Simulation summary

compound; symmetry; system; method; remark; result
wurtzite InN; -; interstitial hydrogen atom (Hᵢ), charge state +1; HSE06 (partly with r2SCAN force constants) + T-matrix; "not checked against measurements; the defect's scattering is probably a little low; a charged defect's resonance can depend on the cell's size; from a small supercell, whose images affect the defect strongly; rough, as an atom is too loosely held to be harmonic"; lowest resonant phonon-scattering frequency, sharp or broad, from the scattering phase shifts 2.4 THz
cubic CdTe; -; interstitial titanium atom (Tiᵢ); r2SCAN+rVV10; -; "shortest Ti–Te bond length, q = +3 2.74 angstrom; shortest Ti–Cd bond length, q = +2 3.08 angstrom; shortest Ti–Cd bond length, q = +1 2.99 angstrom"
a single Nb adatom on bare rutile TiO2(110); -; unreacted with the surface; r2SCAN+rVV10; "this method missed its lab check; rests on an intact structure that is metastable against reacting with the surface; depends on the slab's thickness"; single-atom adsorption strength relative to the gas-phase atom (higher = more strongly bound) 4.73 eV
hexagonal La₂O₃; -; fluorine-aluminum pair (F_O–Al_La), charge 0, spin 1/2, on the O site with 6 La at a mean 2.73 Å, about C1 symmetry, nucleus: F with 5 La at 2.56 to 2.91 Å and 1 O at 2.94 Å, part of the defect, 2.72 Å from the atom with the most spin; HSE06 hybrid DFT; "the cell is far too small for this state; in a test radical the isotropic part was over 25% off the all-electron value"; "¹⁹F isotropic hfc constant 5.59 MHz; ¹⁹F dipolar hyperfine coupling T (A∥ = A_iso + 2T) 0.39 MHz"
a-In-Zn-O (cation ratio In:Zn = 1:1); -; "Zn atom (bonded to 4 O; 3.49 Å from the defect) at interstitial H (charge +1; as a hydroxyl; nearest metals In at 2.4 Å, Zn at 2.4 Å, In at 2.7 Å, Zn at 2.7 Å and In at 2.7 Å)"; r2SCAN meta-GGA; "not checked against measurements; a learned potential made the glass; without the cell's charged background, about 0.2 eV higher per unit of positive charge; with the core hole its sign may differ"; "Zn 1s binding energy shift in the initial-state approximation, relative to the Zn mean in the pristine film -0.15 eV; initial-state contribution to the Zn 1s binding energy shift, referenced to the same atom with no defect present 0.07 eV"
polar Pca2₁ phase of ZrO₂ with 6.25 cat.% Nd and compensating vacancies on 1.56% of O sites; -; film constrained in plane to the (001) net of the polar phase, biaxially strained by +2%, own lowest-energy orientation, alloy modeled by one Zr₃₀Nd₂O₆₃ SQS; r2SCAN+rVV10; not checked against measurements; "pseudocubic lattice parameter, shortest axis 5.027 angstrom; middle pseudocubic lattice parameter 5.185 angstrom; longest pseudocubic lattice parameter 5.401 angstrom"
Si(CH₃)₄ + SiHCl → CH₃SiHClSi(CH₃)₂CH₃ (insertion, gas phase); -; -; PBE0-D3(BJ)//ωB97X-D3(BJ); -; ΔH_r(T = 298 K) -207.9 kJ mol⁻¹
amorphous Ga-Zn oxide (Ga:Zn = 1:2); -; "O atom (bonded to 4 Zn; 3.73 Å from the defect) at interstitial H (charge +1; as a hydroxyl; nearest metals Zn at 2.3 Å, Zn at 2.5 Å, Ga at 2.6 Å, Zn at 2.8 Å and Zn at 2.9 Å)"; r2SCAN meta-GGA; "such values missed their lab check; a learned potential made the glass"; "NQCC C_Q for ¹⁷O -1.20 MHz; η_Q 0.74"
Hf; P63/mmc; Be migration by the interstitial mechanism; r2SCAN meta-GGA; "not checked against measurements; activation energies built on it missed their lab check"; "migration energy along [001] 0.89 eV; migration barrier in all three dimensions 1.08 eV"
CNH₂(ads) → CNH(ads) + H(ads) on Al-terminated NiAl(100); -; -; rev-vdW-DF2; this method missed its lab check; barrier height from the adsorbed reactant to the transition state 0.94 eV
(0001) surface of β-Si₃N₄ with NH₂ and NH coverages of 6.0 and 6.0 nm⁻²; -; "B atom (in BClH3N2; bonded to N and Cl, and to N of the surface) of the adsorbed product of the step N-BCl2* + N2H4 → N-BCl(NHNH2)* + HCl (earlier: BCl3 binds at N-H and loses Cl as HCl), adsorbed at a surface density of 0.67 × 10¹⁴ per cm²"; r2SCAN ΔSCF on r2SCAN+rVV10 geometries; "its lab check passed, but had no case like this; the product may have lower forms"; BE(B 1s) relative to E_vac of the surface prior to adsorption (single-line experimental calibration) 195.16 eV
clean (110) surface of molybdenum; -; "C atom (bonded to O and 2 C, and to Mo of the surface; C-O 1.42 Å, C-C 1.47 to 1.51 Å, C-surface Mo 2.36 Å; one of 2 alike) of intact adsorbed Ru(acac)3, adsorbed at a surface density of 0.65 × 10¹⁴ per cm²"; PBEsol ΔSCF on r2SCAN+rVV10 geometries; "not checked against measurements; partly dissociated, with a bond stretched by over 18%; at best metastable, as a reacted form is lower"; C 1s BE shift from C with 4 bonded H neighbors in CH₄ vapor (WF of the adsorbate-free surface added) -0.48 eV
monoclinic ZrO₂; P2₁/c, #14; iron substituting for zirconium (Fe_Zr), charge -2, spin 2, about C1 symmetry, nucleus: Zr with 7 O at 1.96 to 2.34 Å, 3.87 Å from the atom with the most spin; PBEsol on HSE06 geometries; "hardly checked against measurements for such a metal; the isotropic part is numerically unsure by about 3 MHz; the isotropic part lacks core polarization"; isotropic ⁹¹Zr HFCC -2.71 MHz
rhodium silicide RhSi; Pnma, #62; zirconium substituting for silicon (Zr_Si); PBEsol on r2SCAN geometries; not checked against measurements; solution energy of Zr relative to bulk Zr and bulk Si 1.75 eV
C; Fd-3m; W on C's site, charge +1, spin 1/2, about D2d symmetry, nucleus: C with 4 C at 1.53 to 1.56 Å, 2.97 Å from the atom with the most spin, mean of 4 alike; HSE06 hybrid DFT; -; "¹³C hyperfine tensor eigenvalue with the smallest absolute value -0.45 MHz; principal ¹³C hyperfine coupling constant of intermediate magnitude -2.12 MHz; largest-magnitude principal value of the ¹³C hyperfine tensor -2.14 MHz; core spin-polarisation contribution to the ¹³C Fermi contact term 0.18 MHz"
the aqueous cleavage of the In-N bond of InCl2(H2O)-NHIn(OH)2(H2O) (a cluster model of InN) by HF with H3O⁺; -; 3 further explicit waters, etchant at 1 mol/L, its parts already together, a path on which the metal first binds the new group; B3LYP-D4/C-PCM; "this method missed its lab check; the metal has fewer neighbors than in many solids, so may react far more easily than its film; the metal may hold too few waters; ωB97M-V's barriers on metals are below measured ones; forms with a further bridge, which can be much lower, were left out"; free energy rise between the two structures that determine the ωB97M-V barrier (25 °C) 75.8 kJ mol⁻¹